Computed values

Formula; Space group; Case; Theory; Remark; Result
calcium magnesium telluride CaMgTe2; No. 166; -; PET-OMAD-S (machine-learned potential); -; "shear modulus (Hill average) 28.22 GPa; Young's modulus (Hill average) 70.38 GPa; elastic constant C11 82.81 GPa; elastic constant C12 27.42 GPa; elastic constant C13 29.58 GPa; elastic constant C33 78.72 GPa"
gallium aluminum nitride Ga5AlN6; No. 65; (001)-plane biaxial strain: +2%, cell clamped out of plane; r²SCAN; without LO-TO splitting; highest zone-center phonon frequency 617 cm-1
Ti-Ir-Ga compound Ti3Ir2Ga3; No. 189; -; BLYP; -; volume 16.8 Å³/atom
SnPbSi2O8; P2/m; -; PBEsol; -; bulk modulus 220 GPa
Mg2Zn3S3Te2; No. 160; -; PET-OMAD-S (machine-learned potential); -; bulk modulus 53 GPa
potassium cesium niobium oxide K2CsNbO4; No. 82; -; MACE-MPA-0 (machine-learned potential); -; lowest optical phonon at the zone centre (negative if imaginary) 50.97 cm⁻¹
CuZn5; R32; -; HISS; -; calculated band gap 0.00 eV
LaSeO3F; P-1; -; evGW0@r2SCAN; -; calculated smallest direct gap 7.639 eV
Nb-Mo compound NbMo3; No. 71; pressure: 8 GPa; r²SCAN; -; "density of states within about 0.2 eV of the Fermi level 0.470 states/eV per atom; mean Fermi velocity 7.800 10⁵ m/s"
CsC2O2; No. 12; +1.2% uniaxial deformation along [010]; r²SCAN; -; volume 18.9 Å³/atom
Si4GeSn3; No. 35; -; GFN1-xTB (tight binding); doubtful: this method may have relaxed the cell to another structure than the given one; volume 24.7 Å³/atom
Eu4O4SeS; No. 12; -; SevenNet-l3i5 (machine-learned potential); -; volume 18.8 Å³/atom